Compound, Space group, System, Functional, Remark, Solute–vacancy binding energy (positive = attractive) [eV]
NbC, Fm-3m, "vacancy-mediated Sb diffusion, on Nb's site, paired with a vacancy of Nb", RPBE on r2SCAN geometries, not checked against measurements; the ideal crystal is unstable in this method, 0.06